First-principles data

According to r2SCAN meta-GGA, the (011̄2) facet of Ti₇Ni₆ (space group R3̄m) has a work function φ of 4.1 eV.